First-principles data

Crystal, Space group, Case, Theory, Remark, Result
orthorhombic ordered Ga0.5Al0.5N, Pmc21, -, r²SCAN, -, elastic shear modulus 122 GPa; Young modulus 306 GPa
orthorhombic Ba3PbTe4, Pmmm, -, r2SCAN+rVV10, -, B0 35 GPa
orthorhombic Tb3PSe2, Immm, -, r²SCAN, -, formation energy from the elements -2.1 eV/atom
Zr3Ni6Al2, Im-3m, -, r²SCAN, -, total magnetic moment per atom 0.0 μ_B/atom
tetragonal CuGaGeTe4, I-4, -, r²SCAN, -, volume 30 Å3/atom
orthorhombic InAsSe3, Cmc21, manganese in an interstitial position, "the study of a defect (r2SCAN+rVV10, against HSE06's band edges)", -, interstitial E_f at EF = Eg/2 (elemental chemical potential) -0.73 eV
tetragonal TiPt8, I4/mmm, boron in an interstitial position, r²SCAN, -, binding energy Eb of one inserted B atom 0.05 eV; volume change on inserting one B atom 10.0 Å3; change in the cell's net magnetic moment due to a single boron interstitial 0.00 μ_B
tetragonal Sr24Ge7O36(CO4), I-4m2, -, r2SCANh, -, calculated energy gap 4.5 eV
tetragonal K2CuCl5, I4mm, -, r2SCAN+rVV10, -, volume 26 Å3/atom
monoclinic CaSnGeO5, C2/c, -, HSE06, -, calculated minimum vertical gap between the valence and conduction bands 4.53 eV; calculated E_gap with SO coupling 4.53 eV
tetragonal Ru3Si, P4/mmm, -, r²SCAN, -, minimum swap energy ΔE_swap over pairs of unlike atoms 1.76 eV
orthorhombic Mg2CoV2O8, Cmce, -, r2SCAN+U, -, volume 11 Å3/atom
cubic perovskite CsCdBr3, Pm-3m, (100) surface, r2SCAN+rVV10, -, γ_surf 0.3 J/m^2
tetragonal La3MgAl2, P4/mmm, -, r²SCAN, -, formation energy from the elements -0.3 eV/atom
tetragonal MgB2C2, I4/mcm, -, HSE06, -, total magnetic moment per atom 0.0 μ_B/atom
MoNi3, Pmmn, "(001) surface, no spin", r2SCAN+rVV10, -, vacuum work function 5.0 eV
orthorhombic Y2Te5, Cmcm, -, HSE06, -, formation energy from the elements -1.2 eV/atom
Na2WTe4O12, C2/c, -, r2SCAN+rVV10, -, elastic shear modulus 25 GPa; Young modulus 65 GPa
orthorhombic BaCu2Se2, Pnma, -, "HSE06 with spin-orbit coupling where it matters, at 300 K", -, density of states effective mass of holes calculated with the HSE06 hybrid functional 0.62 m_0
hexagonal close-packed zinc, -, -, r2SCAN+rVV10, -, formation energy from the elements 0.0 eV/atom
tetragonal Fe5IrSi2, P-4m2, -, OFR2, -, total magnetic moment per atom 1.2 μ_B/atom
hexagonal NdRh6Sb4, P-6m2, -, r²SCAN, 4f moments left out, total magnetic moment per atom 0.0 μ_B/atom
triclinic Bi24ReTe23Se24, P1, -, r2SCAN+rVV10, -, formation energy from the elements -0.2 eV/atom
tetragonal Hf2Zr2O, P4/mmm, -, r²SCAN, -, volume 18 Å3/atom